Simulation summary

Within hybrid DFT (HSE06), a single nitrogen vacancy near the interface of fully strained Al0.5Ga0.5N on (0001)-oriented GaN (4.1 Å inside the Al0.5Ga0.5N layer from interface 2, the (000-1) N-polar face of GaN meeting Al0.5Ga0.5N, Al_2Ga_2 site) (remark: one site in one model; a metastable level; this method missed its lab check) is found to have a thermodynamic charge transition level ε(+3/+2) referenced to the GaN valence band maximum of 0.42 eV, a (+3/+2) charge transition level below the CBM of GaN of 2.79 eV, a thermodynamic charge transition level ε(+3/+2) referenced to the Al0.5Ga0.5N valence band maximum of 0.85 eV, a (+3/+2) charge transition level below the CBM of Al0.5Ga0.5N of 3.30 eV, a thermodynamic charge transition level ε(+2/+1) referenced to the GaN valence band maximum of 0.33 eV and a (+2/+1) charge transition level below the CBM of GaN of 2.88 eV.

Within hybrid DFT (HSE06), N vacancy close to the GaN(1-100)/Si3N4 interface (1.6 Å into the GaN from interface 2, site bonded to 4 Ga) (remark: one site in one model; not converged with the cell's size; this method missed its lab check) is found to have a thermodynamic charge transition level ε(+3/+1) referenced to the GaN valence band maximum of 0.78 eV, a (+3/+1) charge transition level below the CBM of GaN of 2.43 eV, a (+3/+1) charge transition level above the a-Si3N4 VBM of -0.22 eV and an E_CBM(a-Si3N4) − ε(+3/+1) of 4.67 eV.

Within hybrid DFT (HSE06), an O vacancy near the interface of Al2SiO5 on GaN(0001) (0.8 Å into the amorphous Al2SiO5 from interface 1, the Ga face, (0001), of GaN against Al2SiO5, at a site bonded to 2 Al + 1 Ga) (remark: one site in one model; a lower structure may be missing; this method missed its lab check) is found to have a thermodynamic charge transition level ε(+2/+1) referenced to the GaN valence band maximum of 2.48 eV, a (+2/+1) charge transition level below the CBM of GaN of 0.73 eV, a (+2/+1) charge transition level above the a-Al2SiO5 VBM of 3.28 eV and an E_CBM(a-Al2SiO5) − ε(+2/+1) of 2.44 eV.